Computed values

Task: estimate the PBEsol result for LiYS2 (No. 141) ((001) in-plane biaxial strain of -0.8%).
Answer: total (electronic + ionic) dielectric constant 20.3

Q: What does HSE06 give for Rb2VI3F (No. 71) (in the K2VI3F lattice)?
A: The maximum spin magnetic moment on a single atom is 2.431 μB.

Task: estimate the r2SCAN result for MgZn3Se3Te (R3m).
Answer: cell parameter a 4.138 Å, unit-cell parameter c 40.65 Å, density 4.835 g/cm³ and average distance from each atom to its closest neighbor 2.485 Å

Q: What does rev-vdW-DF2 give for CrSi2 (No. 70) (ε_biax = +3% in the (001) plane, all other strains zero) (remark: doubtful: the gap is so narrow that the bands may be crossed or inverted)?
A: The calculated lowest direct band-gap energy E_dir is 0.410 eV.
Experiment gives unstrained CrSi2 (P6222) a smallest direct gap of 0.67 eV (optical absorption).

Task: estimate the PET-MAD-S 1.6 (machine-learned potential) result for Nb2TiC3 (No. 71).
Answer: Voigt–Reuss–Hill shear modulus 180.8 GPa, Hill-averaged Young's modulus 436.8 GPa, polycrystalline Poisson's ratio ν (Hill average) 0.208, isotropic aggregate VP 8.468 km/s, polycrystalline transverse sound velocity 5.141 km/s and θD from the mean sound velocity 762.4 K

Task: estimate the TPSS result for SnGe2Pb2 (Cm) (remark: doubtful: it includes the strain energy of another functional's geometry).
Answer: formation energy per atom 0.23 eV per atom

Task: estimate the r2SCAN result for Cr6PdPtN2 (Fm-3m) (+4.5% shear strain between [001] and [110]).
Answer: calculated band gap 0.00 eV

Task: estimate the DD-PBE0 result for KSrHgSb (No. 216).
Answer: calculated lowest direct band-gap energy E_dir 1.191 eV

Task: estimate the optB88-vdW result for Ta2VN3 (No. 46) (remark: doubtful: it includes the strain energy of another functional's geometry).
Answer: formation energy per atom -1.27 eV per atom

Q: What does r²SCAN+D3(BJ) give for γ-InSe (-1% axial strain in the [1-100] direction)?
A: The calculated lowest direct band-gap energy E_dir is 0.899 eV.
Experimentally, unstrained InSe (rhombohedral, R3m) has a smallest direct gap of 1.35 eV.

Task: estimate the PBEsol result for TaWMoRu (No. 216).
Answer: cell parameter a 6.274 Å, density 15.11 g/cm³ and average distance from each atom to its closest neighbor 2.717 Å

Task: estimate the AK13 result for CdI2-type SnSe2 (-1% axial strain in the [0001] direction).
Answer: calculated band gap 1.31 eV
In experiments on unstrained SnSe2 (P-3m1), the band gap is 1.02 eV.

Task: estimate the r²SCAN+SOC result for Ti5Pb (No. 10).
Answer: calculated band gap 0.00 eV

Q: What does MGGAC give for RuGe2 (C2/m) (at 10 GPa) (remark: doubtful: the average over energy may be far from the value at the Fermi level itself, and can even change the other way)?
A: The density of states within about 0.2 eV of the Fermi energy is 0.147 states/eV per atom.

Task: estimate the OFR2 result for Ir2Cu3 (No. 12).
Answer: density of states within about 0.4 eV of the Fermi energy 0.654 states/eV per atom

Task: estimate the MACE-MPA-0 (machine-learned potential) result for Sr2NiAgSi6 (Amm2).
Answer: Voigt–Reuss–Hill shear modulus 35.84 GPa, Hill-averaged Young's modulus 93.24 GPa, highest Γ-point phonon frequency of the simulation cell 322.3 cm⁻¹, excess enthalpy over a mechanical mixture of I4mm SrAgSi3 and I4mm SrNiSi3 -10.28 meV atom⁻¹, polycrystalline Poisson's ratio ν (Hill average) 0.301 and isotropic aggregate VP 5.256 km/s